Calculations on VRuAgZn (F4̄3m) with HSEsol yield a mean density of states in a window of roughly ±0.2 eV centred on E_F of 0.216 states/eV per atom, an electron spin polarization in an energy window around E_F of -17.98 % and a max. atomic spin moment m_s of 1.905 μB. Calculations on KLiPdCl6 (P312) (-2.4% biaxial strain in the (11-20) plane) with r2SCAN+D3(BJ) yield a calculated E_g^dir of 1.735 eV.